DFT results

Within r2SCAN, Mg2Pd2ScZn2 [C2/m, no. 12] is found to have a minimum Pd–Zn interatomic distance of 2.61 Å, a minimum Mg–Pd interatomic distance of 2.74 Å and a minimum Sc–Pd interatomic distance of 2.77 Å.
Within r2SCAN+rVV10, BrCl2I [P-1, no. 2] is found to have a minimum I–Cl interatomic distance of 2.40 Å and a minimum I–Br interatomic distance of 2.52 Å.
Bi2Cs2In [C2/m, no. 12] was studied in r2SCAN+rVV10, where its minimum In–Bi interatomic distance equals 3.00 Å and its minimum Cs–Bi interatomic distance equals 3.66 Å.
Within r2SCAN+U+rVV10, KMnInI4 [P21/m] is found to have a minimum Mn–I interatomic distance of 2.69 Å, a minimum In–I interatomic distance of 3.47 Å and a minimum K–I interatomic distance of 3.49 Å.